With DFT (r2SCAN), we obtain for lanthanum tantalate in C2/c a ΔH_f of -3.50 eV per atom.
Calculations on NbNF₂ in I4cm with DFT (r2SCAN) yield a ΔH_f of -2.18 eV per atom.
With r2SCAN+rVV10, we obtain for Ga₂Ir in Fm-3m a ΔH_f of -0.41 eV per atom.
Calculations on ZrYB₄ in P6/mmm with DFT (r2SCAN) yield a ΔH_f of -0.86 eV per atom.
Calculations on magnesia in P6₃/mmc with DFT (r2SCAN) yield a ΔH_f of -2.95 eV per atom. When MgO (Fm-3m) is measured, the formation enthalpy is -601.6 kJ/mol.
Calculations on Lu2MoCo2 in Immm with DFT (r2SCAN) yield a ΔH_f of -0.07 eV per atom.
Calculations on TiZr₂O₃ in P-62m with r2SCAN+U yield a ΔH_f of -2.81 eV per atom.
With DFT (r2SCAN), we obtain for Zr₃NdF₁₅ in R3m a ΔH_f of -4.13 eV per atom.
Calculations on Ba₂LaAuO₆ in Pmc2₁ with DFT (r2SCAN) yield a ΔH_f of -2.21 eV per atom.
Calculations on Cd4In8Sn4AsP15 in Cm with r2SCAN+rVV10 yield a ΔH_f of -0.26 eV per atom.
With hybrid DFT (HSE06), we obtain for CuNi₄Ti₄ScGe₅ in Imm2 a ΔH_f of -0.69 eV per atom.
Calculations on γ-P3N5 in Imm2 with r2SCAN+rVV10 yield a ΔH_f of -0.26 eV per atom. Measurements on P3N5 (phase not stated) find a formation enthalpy of -71.4 kcal/mol, or -0.387 eV/atom (298 K).
With r2SCAN+rVV10, we obtain for SnCaGe₂Se₄ in P-4m2 a ΔH_f of -0.76 eV per atom.
Calculations on BiPtK in P2₁3 with DFT (r2SCAN) yield a ΔH_f of -0.37 eV per atom.
Calculations on pirquitasite (silver zinc tin sulfide) in I-4 with DFT (r2SCAN) yield a ΔH_f of -0.50 eV per atom.
Calculations on Bi₂Ga₃InNa₄Sb₁₄ in Pm with r2SCAN+rVV10 yield a ΔH_f of -0.20 eV per atom.